Formula & Symmetry & Case & Functional & Remark & Result \\
\hline
monoclinic hafnium oxide & P2₁/c, monoclinic & Au substitutional on Hf, N↑ − N↓ equivalent to 1 μB at q = 0 and 0 μB at q = -1 & DFT-HSE06 & one charge is never the lowest (negative U); such energies were too low in their lab check & vertical PL energy, conduction band electron captured by the defect at q = 0 3.12 eV \\
β-silicon nitride & - & interstitial Si, spin state with total moment 1 μB for defect charge +3 and 0 μB for defect charge +2, metastable form of the defect at charge +2 & DFT-r2SCAN & one charge would lose its carrier to a band; such energies were too low in their lab check & vertical PL energy, conduction band electron captured by the defect at q = +3 4.02 eV; Franck-Condon photoionization energy for hole release from charge +3 0.97 eV \\
4H-silicon carbide & P6₃mc, hexagonal & W interstitial, N↑ − N↓ equivalent to 0 μB at q = +4 and 1 μB at q = +3 & DFT-r2SCAN & an unsure charge correction; one charge would lose its carrier to a band; such energies were too low in their lab check & vertical PL energy, conduction band electron captured by the defect at q = +4 2.31 eV; Franck-Condon photoionization energy for hole release from charge +4 0.30 eV \\